Computed values

formula  space group  case  method  minimum Bi–Al interatomic distance in charge state +1 [angstrom]  Δr(Bi) from the lattice site, q = +1 [angstrom]  minimum Bi–Al interatomic distance in charge state 0 [angstrom]  Δr(Bi) from the lattice site, q = 0 [angstrom]
ordered In₀.₂₅Al₀.₇₅P  No. 215  bismuth-for-phosphorus substitution (Bi_P), atomically ordered alloy  HSE06 hybrid DFT  2.66  0.09  2.62  0.03